Calculated properties

## Al6GaAu2 (#71)
r²SCAN results
ε″ (interband, 3 eV): 37
ε″ (interband, 5 eV): 5.9

## Nb3VMn2 (P4/mmm)
r²SCAN results
ε″ (interband, 0.5 eV): 45
ε″ (interband, 0.75 eV): 32
ε″ (interband, 1 eV): 48
ε″ (interband, 1.25 eV): 42
ε″ (interband, 1.5 eV): 33
ε″ (interband, 2 eV): 32

## In3Au2Y (#26)
r²SCAN results
ε″ (interband, 0.5 eV): 79
ε″ (interband, 0.75 eV): 68
ε″ (interband, 1 eV): 71
ε″ (interband, 1.25 eV): 55
ε″ (interband, 1.5 eV): 39
ε″ (interband, 2 eV): 28

## Sc6PTe3S2 (#12)
r²SCAN results
ε″ (interband, 3 eV): 5.9
ε″ (interband, 5 eV): 7.9

## In5Sb (#38)
r²SCAN results
ε″ (interband, 0.5 eV): 149
ε″ (interband, 0.75 eV): 132
ε″ (interband, 1 eV): 89
ε″ (interband, 1.25 eV): 66
ε″ (interband, 1.5 eV): 41
ε″ (interband, 2 eV): 24

## Au2Ta3 (#139)
r²SCAN results
ε″ (interband, 0.5 eV): 44
ε″ (interband, 0.75 eV): 26
ε″ (interband, 1 eV): 22
ε″ (interband, 1.25 eV): 27
ε″ (interband, 1.5 eV): 25
ε″ (interband, 2 eV): 21

## YCo3Si2 (Imma)
r²SCAN results
ε″ (interband, 0.5 eV): 61
ε″ (interband, 0.75 eV): 40
ε″ (interband, 1 eV): 32
ε″ (interband, 1.25 eV): 29
ε″ (interband, 1.5 eV): 25
ε″ (interband, 2 eV): 17

## ScPtAg2 (I4/mmm)
r²SCAN results
ε″ (interband, 3 eV): 17
ε″ (interband, 5 eV): 5.9

## NbHfN (#156)
r²SCAN results
ε″ (interband, 0.5 eV): 27
ε″ (interband, 0.75 eV): 49
ε″ (interband, 1 eV): 40
ε″ (interband, 1.25 eV): 30
ε″ (interband, 1.5 eV): 25
ε″ (interband, 2 eV): 22

## IrRuNi (#40)
r²SCAN results
ε″ (interband, 0.5 eV): 140
ε″ (interband, 0.75 eV): 94
ε″ (interband, 1 eV): 88
ε″ (interband, 1.25 eV): 71
ε″ (interband, 1.5 eV): 60
ε″ (interband, 2 eV): 41

## Fe3AgN (Pm-3m)
r²SCAN results
ε″ (interband, 0.5 eV): 39
ε″ (interband, 0.75 eV): 38
ε″ (interband, 1 eV): 23
ε″ (interband, 1.25 eV): 18
ε″ (interband, 1.5 eV): 20
ε″ (interband, 2 eV): 19

## ZnCuPd2 (#123)
r²SCAN results
ε″ (interband, 0.5 eV): 23
ε″ (interband, 0.75 eV): 28
ε″ (interband, 1 eV): 31
ε″ (interband, 1.25 eV): 30
ε″ (interband, 1.5 eV): 25
ε″ (interband, 2 eV): 17

## quaternary Heusler AlCoFeV (#216)
r²SCAN results
ε″ (interband, 3 eV): 24
ε″ (interband, 5 eV): 6.2

## Zn5Au7 (#12)
r²SCAN results
ε″ (interband, 3 eV): 7.5
ε″ (interband, 5 eV): 4.4

## Ni4Y3 (#71)
r²SCAN results
ε″ (interband, 0.5 eV): 60
ε″ (interband, 0.75 eV): 40
ε″ (interband, 1 eV): 33
ε″ (interband, 1.25 eV): 30
ε″ (interband, 1.5 eV): 28
ε″ (interband, 2 eV): 24

## In3RhCa3Ge2 (#189)
r²SCAN results
ε″ (interband, 3 eV): 14
ε″ (interband, 5 eV): 5.4

## Ir4La2LiGe3 (#115)
r²SCAN results
ε″ (interband, 0.5 eV): 40
ε″ (interband, 0.75 eV): 30
ε″ (interband, 1 eV): 19
ε″ (interband, 1.25 eV): 23
ε″ (interband, 1.5 eV): 22
ε″ (interband, 2 eV): 19

## BaPd2InSb (P4/nmm)
r²SCAN+rVV10 results
ε″ (interband, 3 eV): 7.7
ε″ (interband, 5 eV): 5.7

## Pt5CaGe2 (#71)
r²SCAN results
ε″ (interband, 3 eV): 11
ε″ (interband, 5 eV): 6.5

## Ba3Pd2Sn7 (Cmmm)
r²SCAN results
ε″ (interband, 3 eV): 12
ε″ (interband, 5 eV): 5.4

## ZnAuNi (#11)
r²SCAN results
ε″ (interband, 0.5 eV): 43
ε″ (interband, 0.75 eV): 41
ε″ (interband, 1 eV): 36
ε″ (interband, 1.25 eV): 26
ε″ (interband, 1.5 eV): 20
ε″ (interband, 2 eV): 22

## CuPt6La2B (#166)
r²SCAN results
ε″ (interband, 0.5 eV): 41
ε″ (interband, 0.75 eV): 39
ε″ (interband, 1 eV): 29
ε″ (interband, 1.25 eV): 22
ε″ (interband, 1.5 eV): 26
ε″ (interband, 2 eV): 24

## CoFe2 (#164)
r²SCAN results
ε″ (interband, 0.5 eV): 24
ε″ (interband, 0.75 eV): 35
ε″ (interband, 1 eV): 28
ε″ (interband, 1.25 eV): 23
ε″ (interband, 1.5 eV): 22
ε″ (interband, 2 eV): 20

## CaLa3Rh (Pm-3m)
r²SCAN results
ε″ (interband, 0.5 eV): 70
ε″ (interband, 0.75 eV): 55
ε″ (interband, 1 eV): 25
ε″ (interband, 1.25 eV): 22
ε″ (interband, 1.5 eV): 15
ε″ (interband, 2 eV): 14